formula & symmetry & system & method & result \\
\hline
orthorhombic vanadium dioxyfluoride (VO2F) & Cmc21 & - & r²SCAN+U & static dielectric constant 27.3 \\
tetragonal HgBeSe2 & I-42d & carriers: electrons & full matrix elements in PBEsol, on HSE06's bands & electron mobility from full matrix elements 420 cm²/(V s) \\